{"formula": "periclase (magnesium monoxide)", "case": "C atom occupying an O lattice site", "xc": "HSE", "displacement of C from the lattice site in charge state +6 [Å]": 1.77}